According to r2SCAN, brookite (titania) (remark: doubtful: it includes the strain energy of another functional's geometry) has an energy relative to anatase of 4.75 meV atom⁻¹.